First-principles data

formula & symmetry & system & measured & theory & remark & result \\
\hline
MgH4ZnO4 & - & neutral O vacancy (3-fold site) in a sheet, 20-atom cell & - & HSE06@PBE & doubtful & electron affinity χ 0.90 eV \\
tetragonal ThCo2Si2 & I4/mmm & - & - & DFT (PBEsol) & - & average volume per atom 15.2 Å^3/atom \\
rhombohedral FeCoSi4(11-20) surface & R-3m & d_slab = 7.5 Å & - & DFT (PBE) & doubtful & theoretical band gap 0.00 eV \\
monoclinic AlB3N2P2 & P21/m & - & - & r²SCAN+D3(BJ) & - & mean Al–neighbor distance (3 nearest neighbors) 1.857 Å \\
CdCl2-type nickel(II) iodide & R-3m & 2D form, 1L & - & LDA (VWN) & not the ground state & maximum local spin moment 1.188 μB \\
tetragonal Cu2HgSnS4 & I-42m & neutral Sn vacancy (V_Sn), 32-atom simulation cell & - & DFT (PBEsol) & doubtful: the moment doesn't fit the electron count, so bands are partly filled on this k-mesh & M_tot per cell 0.750 μB; maximum local spin moment 0.043 μB \\
trigonal SnPtS2Se2 & P3m1 & neutral Sn interstitial (Sn_i), 24-atom supercell, referenced to the pure elements & - & PBE+D3(BJ) & - & E_f 0.27 eV \\
monoclinic Ge2Si & Pm & neutral O interstitial defect (O_i), 24-atom simulation cell & - & DFT (PBE) & - & max. displacement of host atoms 0.455 Å \\
orthorhombic MgSiN2 & Pna21 & (010) surface, 9.7 Å film & - & hybrid DFT (HSE06) & - & electron affinity χ 2.22 eV \\
orthorhombic ZrPtSi2 & Pmn21 & Pt-site Ir (Ir_Pt), 1 out of 8 & - & DFT (PBEsol) & - & a-axis lattice constant 4.052 Å; cell parameter along the b axis 5.751 Å; c 5.296 Å; average distance from the dopant site to its 7 nearest neighbors 2.522 Å; relative variation of the volume per atom -0.202 % \\
wurtzite ZnS & P63mc & (11-20) surface, 3.8 Å film & ZnS (phase not stated): ionisation energy 7.6 eV & DFT (PBE) & - & E_vac − E_VBM 6.29 eV \\
cubic TiO2 (titania) & Fd-3m & Ti-site Ge (Ge_Ti), 1 out of 8 & undoped TiO2 (phase not stated): band gap 3.01 eV & HSEsol & - & theoretical largest gap near E_F 5.002 eV; theoretical electronic gap between occupied and empty levels 5.002 eV \\
rhombohedral GeSb2Se2Te2 & R3m & 2D form, 1L & - & DFT (LDA) & - & cleavage energy E_cl 0.33 J/m2 \\
trigonal Si4Ge3Sn & P3m1 & neutral Ge antisite on the Si site (Ge_Si) (next to 1 Ge and 3 Sn), 32-atom simulation cell & - & DFT (PBE) & - & density of states N(E) averaged over approximately E_F ± 0.4 eV 0.080 states/eV per atom \\
orthorhombic Sr4MgZnN4 & Cmmm & - & - & DFT (PBEsol) & doubtful: it relaxed to a cell whose proportions differ from the given one's by over 8% & v_t (polycrystal) 2.840 km/s; Debye temperature Θ_D from the average sound velocity 352.3 K \\
akimotoite (magnesium metasilicate) & - & - & a = 4.728, c = 13.559 Å (ilmenite type), density 3.8 g/cm³ (ilmenite, 298 K) & DFT (PBE) & - & a-axis lattice constant 4.796 Å; c 13.73 Å; ρ 3.655 g/cm^3; average nearest-neighbor distance 1.836 Å; shortest interatomic distance 1.792 Å \\
trigonal Ga2AlAs3 & P3m1 & neutral As vacancy (V_As) (next to 4 Ga), 24-atom supercell, referenced to the pure elements & - & revPBE & doubtful: it includes the strain energy of another functional's geometry & E_f 2.78 eV \\
2H-aluminium phosphide & - & - & - & SevenNet-0 (machine-learned potential) & - & average volume per atom 20.8 Å^3/atom \\
monoclinic Sn3SiO8 & P2 & - & - & SevenNet-0+D3(BJ) (machine-learned potential) & - & v_t (polycrystal) 3.659 km/s; Debye temperature Θ_D from the average sound velocity 548.2 K \\
orthorhombic Au3NbSe2S2 & Cmm2 & - & - & DFT (r2SCAN) & - & bulk modulus B_0 36 GPa \\
trigonal Si2CGe & P3m1 & neutral Si vacancy (V_Si) (next to 4 Ge), 32-atom supercell, referenced to the pure elements & - & DFT (PBE) & doubtful: it includes the strain energy of another functional's geometry & E_f -2.25 eV \\
tetragonal CsOs2O6 & I41/amd & - & - & DFT (PBEsol) & - & a-axis lattice constant 7.166 Å; c 10.13 Å \\
rhombohedral Mg2CdZnS4 & R3m & neutral S vacancy (V_S) (next to 3 Mg and 1 Zn), 32-atom supercell, referenced to the pure elements & - & DFT (PBEsol) & - & E_f 3.90 eV \\
delta3-molybdenum mononitride & - & neutral N interstitial (N_i), 32-atom simulation cell & - & DFT (PBEsol) & - & density of states N(E) averaged over approximately E_F ± 0.4 eV 0.420 states/eV per atom \\
trigonal Sc2Ge2Se2S3 & P3m1 & - & - & DFT (LDA) & doubtful: the cell and its end members may not have kept one structure & ΔH_mix relative to Sc2Ge2Se5 (P-3m1) and Sc2Ge2S5 (P-3m1) 10.98 meV per atom \\
monoclinic BaSnS2(010) surface & P21/c & d_slab = 12.0 Å & - & HSE06@PBE & - & electron affinity χ 1.71 eV \\
B1 germanium carbide(001) surface & - & d_slab = 6.5 Å & - & r²SCAN+D3(BJ) & - & WF 4.74 eV \\
ZrTiN2 & P4/mmm & neutral O interstitial, 32-atom cell & - & DFT (PBE) & - & density of states N(E) averaged over approximately E_F ± 0.4 eV 0.409 states/eV per atom \\
Sc2GaN3 & P-3m1 & (10-10) surface, 5.4 Å film & - & DFT (PBE) & - & E_vac − E_VBM 5.22 eV \\
rhombohedral TlBiSe2 (thallium bismuth selenide) & R-3m & neutral Tl antisite on the Se site (Tl_Se), biaxially strained by +1.2% in the (0001) plane (ordered-cell indices), supercell of 28 atoms & - & DFT (PBEsol) & - & mean outward displacement of first-shell atoms from the defect site 0.066 Å; max. displacement of host atoms 0.133 Å \\
monoclinic Co2Ag2Si3Ge & Pm & - & - & DFT (PBEsol) & - & E_f -0.17 eV atom⁻¹ \\
hexagonal ScTaInC & P-6m2 & - & - & LDA (VWN) & - & density of states N(E) averaged over approximately E_F ± 0.4 eV 0.390 states/eV per atom \\